With r²SCAN, we obtain for La2O2(CO3) (lanthanum dioxide carbonate) in Ama2, No. 40 an average QTAIM charge of La of 2.18 e, an average QTAIM charge of C of 2.36 e and an average QTAIM charge of O of -1.34 e.